TiPt3 in Pmmn by MS0 (remark: doubtful: it includes the strain energy of another functional's geometry) => enthalpy of formation -0.9 eV atom⁻¹
Pd6HfGe4 in P-6m2 by HSE06 => enthalpy of formation -0.7 eV atom⁻¹
TiTe3 in P4/mmm by revTPSS => enthalpy of formation -0.1 eV atom⁻¹
rhombohedral Y2ScInO6 in #148 by r²SCAN => enthalpy of formation -3.3 eV atom⁻¹
hexagonal SrPd3Au2 in #191 by SCAN => enthalpy of formation -0.5 eV atom⁻¹
PbCd4Te5 in R3m by SevenNet-l3i5+D3(BJ) (machine-learned potential) => enthalpy of formation -0.3 eV atom⁻¹
cubic Nb6AlSn in #200 by r²SCAN => enthalpy of formation -0.2 eV atom⁻¹
trigonal Ca3Au2Hg2Sb4 in #164 by PET-OMAD-S (machine-learned potential) => enthalpy of formation -0.6 eV atom⁻¹
NbW4CrN6 in P-6m2, spins ferromagnetic by SCAN (remark: doubtful: it includes the strain energy of another functional's geometry) => enthalpy of formation -0.4 eV atom⁻¹
LaErNi4Ga2 in P-6m2 by PBEsol => enthalpy of formation -0.5 eV atom⁻¹
monoclinic Ag3Rh3Ni6Al4 in #8 by LDA (remark: doubtful: it includes the strain energy of another functional's geometry) => enthalpy of formation -0.3 eV atom⁻¹
tetragonal Sc3Ag2In in #123 by PBEsol => enthalpy of formation -0.4 eV atom⁻¹
CdPb4S4Se in R3m by PBEsol => enthalpy of formation -0.5 eV atom⁻¹
ZrHg2Sb in I-4m2 by r²SCAN => enthalpy of formation -0.1 eV atom⁻¹
trigonal Hg8SSe7 in #156 by AM05 (remark: doubtful: it includes the strain energy of another functional's geometry) => enthalpy of formation -0.3 eV atom⁻¹
tetragonal RuCu4Ag4 in #139 by PBEsol => enthalpy of formation 0.3 eV atom⁻¹
tetragonal Mn3Co4Pt in #115 by PBEsol (remark: doubtful) => enthalpy of formation -0.1 eV atom⁻¹
orthorhombic Y6Rh2Al5InGe4 in #38 by r2SCAN+D3(BJ) => enthalpy of formation -1.0 eV atom⁻¹
RuWO5 in C2/c by PBEsol => enthalpy of formation -1.4 eV atom⁻¹
rhombohedral ZnAl2Se4 in #166 by r2SCAN+D3(BJ) => enthalpy of formation -0.9 eV atom⁻¹
cubic Mn6FeGaO2 in #225 by HSE06 (remark: doubtful: it includes the strain energy of another functional's geometry) => enthalpy of formation -0.4 eV atom⁻¹
orthorhombic AuS2TaO7 in #63 by vdW-DF2 (remark: doubtful: it includes the strain energy of another functional's geometry) => enthalpy of formation -1.5 eV atom⁻¹
tetragonal Al2GaSb2As in #107 by WC (remark: doubtful: it includes the strain energy of another functional's geometry) => enthalpy of formation 0.0 eV atom⁻¹
tetragonal YMn2Ga2 in #139 by MACE-MPA-0 (machine-learned potential) (remark: not the ground state) => enthalpy of formation -0.3 eV atom⁻¹
monoclinic Pb3Sn3S4Se2 in #12 by PBEsol => enthalpy of formation -0.5 eV atom⁻¹
monoclinic GaAl6NP6 in #8 by r²SCAN => enthalpy of formation -0.7 eV atom⁻¹
trigonal CaBAsO5 in #152 by PBEsol => enthalpy of formation -2.3 eV atom⁻¹
HgSnGaF6 in P3 by rev-vdW-DF2 => enthalpy of formation -2.1 eV atom⁻¹
Ga2SbB2As5 in Imm2 by MACE-MPA-0 (machine-learned potential) => enthalpy of formation 0.1 eV atom⁻¹
orthorhombic RhIn3 in #62 by optB88-vdW (remark: doubtful: it includes the strain energy of another functional's geometry) => enthalpy of formation -0.2 eV atom⁻¹
trigonal Ca2Ni3 in #164 by r²SCAN => enthalpy of formation -0.1 eV atom⁻¹
rhombohedral RbK4CuSb2 in #166 by AM05 => enthalpy of formation -0.3 eV atom⁻¹